Calculated properties

Crystal	Symmetry	Functional	Remark	Formation energy [eV per atom]
In2CuGeO5	P3m1, #156	r2SCAN+rVV10	-	-1.19
MgTi2O4	Fd-3m, #227	BEEF-vdW	-	-2.89
Mg4SSe2Te	I-42m, #121	AM05	-	-1.15
HfZrTaTe6	Cm, #8	vdW-DF-C09	doubtful: it includes the strain energy of another functional's geometry	-0.65
As2PTe3	Cm, #8	r2SCAN+D3(BJ)	-	0.10
Y4SnAsS2	P2/m	WC	-	-1.71
Z-phase TaCrN	P4/nmm	DFT-LDA	doubtful: it includes the strain energy of another functional's geometry	-1.04
Ag7Cu	C2/m	r2SCAN meta-GGA	-	0.04